{"formula": "Hg2SiTe4", "sg": "I-42m", "xc": "r²SCAN+D4", "formation energy [eV atom⁻¹]": -0.14}
{"formula": "CdPb3Te4", "sg": "R-3m", "case": "-1.2% biaxial strain in the (0001) plane", "xc": "PBEsol", "E_strained − E_unstrained [meV/atom]": 1.806, "mean biaxial stress (tension positive) [GPa]": -0.771}
{"formula": "AgBaN", "sg": "C2/c", "case": "+2.4% uniaxial strain along [010], other dimensions held", "xc": "PET-MAD-S 1.6 (machine-learned potential)", "E_strained − E_unstrained [meV/atom]": 3.368, "uniaxial stress σ (positive in tension) [GPa]": 1.981}
{"formula": "P5Y", "sg": "P2_1/m", "xc": "MACE-MPA-0+D3(BJ) (machine-learned potential)", "V/N [Å³ per atom]": 19.7}